Computed values

According to r2SCAN, Ca2Mg5As3N2 (I4/mmm) has a N(E) within ~0.4 eV of EF of 0.464 states/eV per atom.

At the r2SCAN+rVV10 level, Mn3FeB4 (Pm) shows a N(E) within ~0.4 eV of EF of 0.346 states/eV per atom, a spin polarisation of the electronic states near the Fermi level of -5.81 % and a largest single-site spin moment (m_max) of 2.311 μ_B.

According to N12, La3AgAl3Ge2 (P31m) has a N(E) within ~0.4 eV of EF of 0.493 states/eV per atom.

According to HSE06, a neutral Ru vacancy in ScNbRuRh (F-43m) (32-atom cell) has a N(E) within ~0.4 eV of EF of 0.637 states/eV per atom.

According to PBEsol, a neutral Sc-on-Y antisite in YScPd (P31m) (27-atom cell) has a N(E) within ~0.4 eV of EF of 1.083 states/eV per atom.

According to HSE06, V7PbAl4C4 (P-6m2) (middle pair) has a N(E) within ~0.4 eV of EF of 0.432 states/eV per atom.

According to mBEEF, In substituting for Ga in Mg2Ir5GaB2 (P4/mbm) (1 in 4) (remark: doubtful) has a N(E) within ~0.4 eV of EF of 0.293 states/eV per atom.

At the PBEsol level, a neutral V_Sc center (site 2 of 2) in Sc3ZrPd12 (P4/mmm) (32-atom cell) shows a N(E) within ~0.4 eV of EF of 0.728 states/eV per atom.

According to r2SCAN, Ga substituting for Al in TiMo5Al2 (R-3m) (1 in 8) has a N(E) within ~0.4 eV of EF of 1.068 states/eV per atom.

At the LDA level, Cu2GaAl3 (P-4m2) shows a N(E) within ~0.4 eV of EF of 0.288 states/eV per atom.

According to vdW-DF3-opt2, Y8C3NS4 (R-3m) has a N(E) within ~0.4 eV of EF of 0.153 states/eV per atom.

At the HSE06 level, a neutral V_Ca center in SrCaIr2Si2 (P4mm) (24-atom cell) shows a N(E) within ~0.4 eV of EF of 0.402 states/eV per atom.

At the PBEsol level, a neutral Sn vacancy in BaMg6Sn2 (P4/mmm) (36-atom cell) shows a N(E) within ~0.4 eV of EF of 0.365 states/eV per atom.

According to r2SCAN, an In_Mg center in Mg2Ga5 (I4/mmm) (1 in 12) has a N(E) within ~0.4 eV of EF of 0.236 states/eV per atom.

At the r2SCAN level, RuPdGaAl (F-43m) shows a N(E) within ~0.4 eV of EF of 0.360 states/eV per atom.

At the HSE06 level, Ir7Cu (Fm-3m) shows a N(E) within ~0.4 eV of EF of 0.819 states/eV per atom.

At the HISS level, a B_C center in CaFeCoC2 (I-4m2) (10% B) shows a N(E) within ~0.4 eV of EF of 0.185 states/eV per atom.

According to PBEsol, Ge substituting for Fe in bcc Fe (Im-3m) (1 in 32) has a N(E) within ~0.4 eV of EF of 0.908 states/eV per atom, a spin polarisation of the electronic states near the Fermi level of 31.23 %, a total spin moment ms of the cell of 65.18 μ_B and a largest single-site spin moment (m_max) of 2.190 μ_B.

At the SOGGA level, a Zr_Ti center in Ti2WNi (Fm-3m) (1 in 16) shows a N(E) within ~0.4 eV of EF of 0.731 states/eV per atom.

According to optB88-vdW, a Si_Ge center in Sc2Rh5B2Ge (P4/mbm) (1 in 4) has a N(E) within ~0.4 eV of EF of 0.274 states/eV per atom.

At the optB88-vdW level, Au substituting for Ti in δ′-Ti2N (I41/amd) (1 in 20) shows a N(E) within ~0.4 eV of EF of 0.571 states/eV per atom.

At the r2SCAN+rVV10 level, a Co_Pt center (site 3 of 4) in Pt9AlSn2 (P4/mmm) (1 in 36) shows a N(E) within ~0.4 eV of EF of 0.381 states/eV per atom, a spin polarisation of the electronic states near the Fermi level of -8.82 %, a total spin moment ms of the cell of 2.829 μ_B and a largest single-site spin moment (m_max) of 2.014 μ_B.

At the r2SCAN+D3(BJ)-ATM+SOC level, a Sc_Ca center in SrCaRh2Ge2 (P4mm) (1 in 4) shows a N(E) within ~0.4 eV of EF of 0.539 states/eV per atom.

According to HSE06, V3C2 (R-3c) has a N(E) within ~0.4 eV of EF of 0.423 states/eV per atom.

At the PBEsol level, Ge substituting for Al (4-fold site) in Sr2Ag4ZnAl3 (P-4m2) (1 in 12) shows a N(E) within ~0.4 eV of EF of 0.514 states/eV per atom.

According to HSE06, an Ag_Nb center (7-fold site) in Nb5Se4 (I4/m) (1 in 15) has a N(E) within ~0.4 eV of EF of 0.354 states/eV per atom.

According to SG4, a neutral N_i center in PtAu (P4/nmm) (36-atom cell) has a N(E) within ~0.4 eV of EF of 0.764 states/eV per atom.

According to MS0, a Sn_Sb center in HfNb2Sb (Cmcm) (25% Sn) has a N(E) within ~0.4 eV of EF of 0.703 states/eV per atom.

At the PBEsol level, K2MoCl4Br2 (C2/m) shows a N(E) within ~0.4 eV of EF of 0.405 states/eV per atom, a spin polarisation of the electronic states near the Fermi level of 99.44 % and a largest single-site spin moment (m_max) of 1.427 μ_B.

According to rMS-RPBEl, a Sb_Fe center in Fe2Al3Si (Fd-3m) (1 in 8) (remark: doubtful: the average over energy may be far from the value at the Fermi level itself, and can even change the other way) has a N(E) within ~0.4 eV of EF of 0.453 states/eV per atom.

According to M06-SX, Li substituting for Hf in rock-salt HfN (Fm-3m) (12.5% Li) has a N(E) within ~0.4 eV of EF of 0.166 states/eV per atom.

According to vdW-DF3-opt1, a neutral Ga_i center in YGa6 (P4/nbm) (28-atom cell) has a N(E) within ~0.4 eV of EF of 0.259 states/eV per atom.